DFT results

InGaZnO₄ (amorphous, quench rate = 270 K/ps), O atom (bonded to 1 In, 1 Ga and 1 Zn; to 2 In, 1 Ga and 1 Zn without the defect; 3.10 Å from the defect) at an O vacancy (charge +2; the missing O was bonded to 1 In, 1 Ga and 1 Zn; nearest metals Zn at 2.1 Å, In at 2.5 Å, Ga at 3.0 Å, Ga at 3.1 Å and Ga at 3.5 Å) / r2SCAN (remark: not checked against measurements; a learned potential made the glass; without the cell's charged background, about 0.2 eV higher per unit of positive charge; with the core hole its sign may differ) / O 1s binding energy shift in the initial-state approximation, relative to the O mean in the pristine film 0.22 eV / initial-state ΔBE(O 1s) vs. the same atom without the defect 0.32 eV